the reaction N2H4* → NH2NH* + H* on Rh(100) | rev-vdW-DF2 (remark: not checked against measurements) | reaction energy relative to isolated adsorbed species, without coadsorbate interactions: -0.39 eV